Crystal	Symmetry	Case	Functional	Remark	Result
CH₃O-precovered (8.6 nm⁻²), Al-terminated Al₃Ta(110) with adsorbed AlH(CH₃)₂	-	surface cell area 1.4 nm²	r2SCAN+rVV10//rev-vdW-DF2	the layer has a lower arrangement that the search missed; a rough estimate, and no saddle; the path's top lies elsewhere	energy barrier for the molecule to penetrate the adlayer, relative to the gas phase 0.83 eV
alpha-aluminum(III) oxide	-	Zn–Zr complex (Zn_Al–Zr_Al), lowest formation energy configuration for each q	r2SCAN	the supercell may bias an open shell's anisotropy; not checked against measurements	lowest principal elastic dipole moment at charge -1 and E_F = E_v (positive sign: defect expands the lattice) 20.2 eV; elastic dipole P_mid (intermediate eigenvalue, positive for outward expansion of the crystal), charge -1, E_F = VBM 31.1 eV; largest principal value of the elastic dipole tensor in charge state -1 with the Fermi level at the VBM (positive for lattice expansion) 35.3 eV
Si₀.₅Ge₀.₅(100)-(2×1) fully H-terminated on the dimers, with 4.9 F per nm² on former H sites	-	recoil ejection of Ge from the surface, kick along the outward normal to the Ge atom, which has 2 Ge-Si and 1 Ge-Ge bonds to the surface and lies 2.62 Å below the highest atom, 1.22 nm² cell at 0 K, one trajectory after a recoil of 7.486 eV	r2SCAN molecular dynamics	-	local magnetic moment in the atomic spheres of the Ge at 11.8 fs 0.00 μB; local magnetic moment in the atomic spheres of the Ge at 23.8 fs 0.00 μB; local magnetic moment in the atomic spheres of the Ge at 38.8 fs 0.00 μB; local magnetic moment in the atomic spheres of the Ge at 56.8 fs 0.50 μB; local magnetic moment in the atomic spheres of the Ge at 79.3 fs 0.62 μB; local magnetic moment in the atomic spheres of the Ge at 104.8 fs 0.68 μB
one Ar atom on free-standing pristine monolayer 1H-WSe2	-	at the transition state for passing through	HSE06-D3(BJ) on r2SCAN+rVV10 geometries	bonds of the sheet break open; new bonds form within the sheet	net spin magnetic moment μ_s 2 μB; computed occupied–unoccupied gap at the Brillouin-zone centre (81-atom periodic sheet) 1.00 eV
hydroxyl-covered monoclinic HfO₂(001) with a bridging OH density of 7.6 × 10¹⁴ cm⁻²	-	Hf atom (bonded to 3 N and 2 C, and to 2 O of the surface) of intact adsorbed HfCp(NMe2)3, coverage = 0.95/nm2	r2SCAN+rVV10	partly dissociated, with a bond stretched by over 18%; at best metastable, as a reacted form is lower	distance from Hf to its nearest bonded N neighbour 2.04 Å; longest Hf–N bond length 2.25 Å; distance from Hf to its nearest bonded C neighbour 2.55 Å; longest Hf–C bond length 2.73 Å; shortest Hf–O bond length to the surface 2.20 Å; maximum bond length r_max(Hf–O_surf) 2.41 Å
beta-carborundum	-	Rh incorporated on the Si sublattice (Rh_Si), 3C polytype, charge -1, spin 1, about Cs symmetry, nucleus: Si with 4 C at 1.87 to 1.90 Å, 3.08 Å from the atom with the most spin, mean of 2 alike	DD-PBE0 on HSE06 geometries	the ground state is unsure	spin-up minus spin-down electron count in the atom's Voronoi cell 0.020 electrons
Cu	Fm-3m	Mn-Cl pair (Mn on Cu's site and Cl on Cu's site), 108-site supercell, 4.44 Å apart, on lattice sites 4.37 Å apart, sharing 2 host neighbours	r2SCAN	-	change in total relaxation volume on association of the two defects -0.1 Å³; greatest distance moved by a host atom 0.10 Å; q_Bader(Mn) 0.72 e; closest Mn-Cu contact 2.53 Å; off-center displacement of Mn 0.02 Å; q_Bader(Cl) -0.61 e
GaAs (110) surface, otherwise clean	-	reaction AsH2C(CH3)3(g) + CH3* → AsHC(CH3)3* + CH4(g) (exchange with a surface group; the molecule's H atom bonds to the surface group's C atom, and the rest of the molecule stays on the surface) at a surface Ga atom, with an H-terminated As neighbour, 1.35 nm² supercell	RPBE//r2SCAN+rVV10	not checked against measurements	E_ads of the unreacted molecule (negative = bound) -0.04 eV; E(separated products) − E(separated reactants) -0.51 eV; reaction energy ΔE, separated reactants → separated products, at the most favorable site found -0.61 eV; ΔE_rxn from the separated reactants to the adsorbed products, prior to desorption -0.31 eV; E_des of the gaseous product -0.21 eV